First-principles data

With r2SCAN with semicore states, we obtain for a Zn atom (bonded to 4 O at 1.93 to 2.05 Å) in indium zinc oxide (amorphous, 1 In per 5 Zn) (defect-free, melt-quenched sample 3) (remark: such values missed their lab check; a learned potential made the glass) a nuclear quadrupole coupling constant C_Q of ⁶⁷Zn of -27.3 MHz.
Calculations on a Zn atom (bonded to 4 O at 1.89 to 2.15 Å) in a-In–Ga–Zn–O with cation ratio In:Ga:Zn = 2:1:3 (defect-free, melt-quenched sample 7) with LAK on r2SCAN geometries (remark: such values missed their lab check; a learned potential made the glass) yield a nuclear quadrupole coupling constant C_Q of ⁶⁷Zn of -25.7 MHz.
With LAK on r2SCAN geometries, we obtain for a Zn atom (bonded to 4 O at 1.96 to 2.12 Å) in a-In–Ga–Zn–O with cation ratio In:Ga:Zn = 3:1:1 (defect-free, melt-quenched sample 8) (remark: such values missed their lab check; a learned potential made the glass; the sign means little, as η is near 1) a nuclear quadrupole coupling constant C_Q of ⁶⁷Zn of 18.0 MHz.
With HSE06 on r2SCAN geometries, we obtain for a Zn atom (bonded to 4 O; 2.99 Å from the defect) at interstitial H (charge +1; as a hydroxyl; nearest metals Zn at 2.4 Å, Zn at 2.5 Å, Zn at 2.5 Å, In at 2.6 Å and Zn at 2.6 Å) in indium zinc oxide (amorphous, 1 In per 2 Zn) (remark: such values missed their lab check; a learned potential made the glass; the sign means little, as η is near 1) a nuclear quadrupole coupling constant C_Q of ⁶⁷Zn of -15.0 MHz.
Calculations on a Zn atom (bonded to 4 O; 2.35 Å from the defect) at an O vacancy (charge +2; the missing O was bonded to 2 In and 2 Zn; nearest metals In at 2.1 Å, In at 2.2 Å, Zn at 2.4 Å, Zn at 2.7 Å and Zn at 3.3 Å) in indium zinc oxide (amorphous, 1 In per 1 Zn) with DFT (r2SCAN) (remark: such values missed their lab check; a learned potential made the glass) yield a nuclear quadrupole coupling constant C_Q of ⁶⁷Zn of -20.3 MHz and an EFG tensor asymmetry of 0.77.
With LAK on r2SCAN geometries, we obtain for a Zn atom (bonded to 4 O at 1.88 to 1.99 Å) in a-In–Ga–Zn–O with cation ratio In:Ga:Zn = 1:1:4 (defect-free, melt-quenched sample 6) (remark: such values missed their lab check; a learned potential made the glass) a nuclear quadrupole coupling constant C_Q of ⁶⁷Zn of -16.8 MHz.
With LAK on r2SCAN geometries, we obtain for a Zn atom (bonded to 4 O; 3.00 Å from the defect) at an O vacancy holding two H (charge 0; as two H on metals; the missing O was bonded to 3 In; nearest metals In at 2.0 Å, In at 2.1 Å, In at 2.2 Å, In at 3.3 Å and Zn at 3.3 Å) in indium zinc oxide (amorphous, 5 In per 1 Zn) (remark: such values missed their lab check; a learned potential made the glass) a nuclear quadrupole coupling constant C_Q of ⁶⁷Zn of -13.0 MHz.
Calculations on a Zn atom (bonded to 4 O at 1.93 to 2.00 Å) in a-In–Ga–Zn–O with cation ratio In:Ga:Zn = 1:4:1 (defect-free, melt-quenched sample 4) with LAK on r2SCAN geometries (remark: such values missed their lab check; a learned potential made the glass) yield a nuclear quadrupole coupling constant C_Q of ⁶⁷Zn of -19.2 MHz.
With LAK on r2SCAN geometries, we obtain for a Zn atom (bonded to 4 O; 3.72 Å from the defect) at interstitial H (charge -1; as H on metal; nearest metals Zn at 1.6 Å, Zn at 2.4 Å, In at 2.7 Å, In at 3.3 Å and In at 3.4 Å) in amorphous In-Zn oxide (In:Zn = 2:1) (remark: such values missed their lab check; a learned potential made the glass; usually not the lowest form at this charge) a nuclear quadrupole coupling constant C_Q of ⁶⁷Zn of -18.5 MHz.
Calculations on a Zn atom (bonded to 4 O; 2.36 Å from the defect) at interstitial H (charge -1; as a hydroxyl; nearest metals Ga at 2.3 Å, Zn at 2.4 Å, In at 2.9 Å, Zn at 3.1 Å and In at 3.3 Å) in a-In–Ga–Zn–O with cation ratio In:Ga:Zn = 2:1:2 with HSE06 on r2SCAN geometries (remark: such values missed their lab check; a learned potential made the glass; the structure isn't a minimum in HSE06; metals trap two of the electrons, and in HSE06 such forms are almost never as stable as charge +1; includes a lasting rearrangement of the glass; the sign means little, as η is near 1) yield a nuclear quadrupole coupling constant C_Q of ⁶⁷Zn of -10.4 MHz.
Calculations on a Zn atom (bonded to 4 O; 3.36 Å from the defect) at an O vacancy (charge 0; the missing O was bonded to 2 Ga and 1 Zn; nearest metals Zn at 1.5 Å, Ga at 1.9 Å, Ga at 2.4 Å, Zn at 3.2 Å and Zn at 3.4 Å) in gallium zinc oxide (amorphous, 1 Ga per 2 Zn) with HSE06 on r2SCAN geometries (remark: such values missed their lab check; a learned potential made the glass) yield a nuclear quadrupole coupling constant C_Q of ⁶⁷Zn of 19.9 MHz.
With LAK on r2SCAN geometries, we obtain for a Zn atom (bonded to 4 O at 1.96 to 2.05 Å) in gallium zinc oxide (amorphous, 2 Ga per 1 Zn) (defect-free, melt-quenched sample 4) (remark: such values missed their lab check; a learned potential made the glass; the sign means little, as η is near 1) a nuclear quadrupole coupling constant C_Q of ⁶⁷Zn of -17.4 MHz.
Calculations on a Zn atom (bonded to 4 O; 3.83 Å from the defect) at interstitial H (charge -1; as H on metal; nearest metals Zn at 1.7 Å, Zn at 1.8 Å, Zn at 2.8 Å, Zn at 3.3 Å and Zn at 3.4 Å) in gallium zinc oxide (amorphous, 1 Ga per 5 Zn) with LAK on r2SCAN geometries (remark: such values missed their lab check; a learned potential made the glass; usually not the lowest form at this charge; the sign means little, as η is near 1) yield a nuclear quadrupole coupling constant C_Q of ⁶⁷Zn of 25.9 MHz.
Calculations on a Zn atom (bonded to 4 O; 3.74 Å from the defect) at interstitial H (charge +1; as a hydroxyl; nearest metals Ga at 2.6 Å, Ga at 2.6 Å, In at 2.7 Å, Zn at 2.8 Å and Ga at 2.8 Å) in amorphous In-Ga-Zn oxide (In:Ga:Zn = 2:3:1) with LAK on r2SCAN geometries (remark: such values missed their lab check; a learned potential made the glass; includes a lasting rearrangement of the glass) yield a nuclear quadrupole coupling constant C_Q of ⁶⁷Zn of 27.7 MHz.
With DFT (r2SCAN), we obtain for a Zn atom (bonded to 3 O and 1 H; to 4 O without the defect; 1.95 Å from the defect) at an O vacancy holding two H (charge +2; as one H on metal and a hydroxyl; the missing O was bonded to 2 Ga and 1 Zn; nearest metals Ga at 1.8 Å, Zn at 2.2 Å, Ga at 2.9 Å, Zn at 3.1 Å and Ga at 3.2 Å) in gallium zinc oxide (amorphous, 1 Ga per 1 Zn) (remark: such values missed their lab check; a learned potential made the glass) a nuclear quadrupole coupling constant C_Q of ⁶⁷Zn of 37.5 MHz and an EFG tensor asymmetry of 0.39.
Calculations on a Zn atom (bonded to 4 O at 1.98 to 2.02 Å) in gallium zinc oxide (amorphous, 5 Ga per 1 Zn) (defect-free, melt-quenched sample 8) with LAK on r2SCAN geometries (remark: such values missed their lab check; a learned potential made the glass) yield a nuclear quadrupole coupling constant C_Q of ⁶⁷Zn of 17.3 MHz.
Calculations on a Zn atom (bonded to 4 O; 3.86 Å from the defect) at an O vacancy holding one H (charge +1; as H on metal; the missing O was bonded to 2 Ga and 2 Zn; nearest metals Zn at 1.7 Å, Ga at 1.9 Å, Ga at 2.3 Å, Zn at 2.4 Å and Ga at 3.4 Å) in a-In–Ga–Zn–O with cation ratio In:Ga:Zn = 1:3:2 with LAK on r2SCAN geometries (remark: such values missed their lab check; a learned potential made the glass) yield a nuclear quadrupole coupling constant C_Q of ⁶⁷Zn of 37.3 MHz.
Calculations on a Zn atom (neighbours O at 1.96, 1.98 and 2.03 Å; H at 1.65 Å; nearest metal In at 3.13 Å; 1.65 Å from the defect) at an O vacancy holding one H (charge -1; as H on metal; the missing O was bonded to 2 In and 1 Zn; nearest metals In at 1.5 Å, In at 1.8 Å, Zn at 2.1 Å, Ga at 3.3 Å and Zn at 3.5 Å) in amorphous InGaZnO4 of low density (5.24 g/cm³) with DFT (r2SCAN) (remark: such values missed their lab check; a learned potential made the glass; it may ionize in a larger cell; metals trap two of the electrons, and in HSE06 such forms are almost never as stable as charge +1) yield a nuclear quadrupole coupling constant C_Q of ⁶⁷Zn of 13.3 MHz and an EFG tensor asymmetry of 0.55.
With LAK on r2SCAN geometries, we obtain for a Zn atom (bonded to 4 O at 1.87 to 2.32 Å) in a-In–Ga–Zn–O with cation ratio In:Ga:Zn = 1:3:6 (defect-free, melt-quenched sample 8) (remark: such values missed their lab check; a learned potential made the glass) a nuclear quadrupole coupling constant C_Q of ⁶⁷Zn of -35.7 MHz.
Calculations on a Zn atom (bonded to 4 O at 1.90 to 2.21 Å) in indium zinc oxide (amorphous, 1 In per 3 Zn) (defect-free, melt-quenched sample 5) with LAK on r2SCAN geometries (remark: such values missed their lab check; a learned potential made the glass) yield a nuclear quadrupole coupling constant C_Q of ⁶⁷Zn of -29.2 MHz.
With LAK on r2SCAN geometries, we obtain for a Zn atom (bonded to 4 O; 2.99 Å from the defect) at an O vacancy holding one H (charge +1; as H on metal; the missing O was bonded to 2 In and 1 Ga; nearest metals Ga at 1.9 Å, In at 2.3 Å, In at 2.3 Å, Zn at 3.0 Å and In at 3.7 Å) in a-In–Ga–Zn–O with cation ratio In:Ga:Zn = 1:2:1 (remark: such values missed their lab check; a learned potential made the glass) a nuclear quadrupole coupling constant C_Q of ⁶⁷Zn of -23.3 MHz.
With r2SCAN with semicore states, we obtain for a Zn atom (bonded to 4 O at 1.89 to 1.95 Å) in a-In–Ga–Zn–O with cation ratio In:Ga:Zn = 3:2:1 (defect-free, melt-quenched sample 8) (remark: such values missed their lab check; a learned potential made the glass) a nuclear quadrupole coupling constant C_Q of ⁶⁷Zn of 16.7 MHz.
With HSE06 on r2SCAN geometries, we obtain for a Zn atom (bonded to 5 O; to 4 O without the defect; 2.45 Å from the defect) at an O vacancy with one H 4.8 Å away (charge -1; as H on metal; the missing O was bonded to 1 In and 2 Zn; the metals nearest to the vacant site are In at 1.4 Å, Zn at 2.0 Å, Zn at 2.5 Å, Zn at 3.1 Å and Zn at 3.3 Å) in amorphous In-Ga-Zn oxide (In:Ga:Zn = 1:1:2) (remark: such values missed their lab check; a learned potential made the glass; metals trap two of the electrons, and in HSE06 such forms are almost never as stable as charge +1) a nuclear quadrupole coupling constant C_Q of ⁶⁷Zn of 31.8 MHz.
With DFT (r2SCAN), we obtain for a Zn atom (bonded to 4 O; 3.82 Å from the defect) at an O vacancy holding two H (charge +2; as one H on metal and a hydroxyl; the missing O was bonded to 3 In and 1 Zn; nearest metals In at 2.1 Å, In at 2.3 Å, Zn at 2.3 Å, In at 2.6 Å and Ga at 3.3 Å) in amorphous In-Ga-Zn oxide (In:Ga:Zn = 4:1:1) (remark: such values missed their lab check; a learned potential made the glass) a nuclear quadrupole coupling constant C_Q of ⁶⁷Zn of -28.7 MHz and an EFG tensor asymmetry of 0.69.
With r2SCAN with semicore states, we obtain for a Zn atom (bonded to 5 O at 1.99 to 2.27 Å) (the lower in coupling of 2 such) in amorphous In-Ga-Zn oxide (In:Ga:Zn = 5:1:6) (defect-free, quenched sample 6) (remark: such values missed their lab check; a learned potential made the glass) a nuclear quadrupole coupling constant C_Q of ⁶⁷Zn of 13.2 MHz.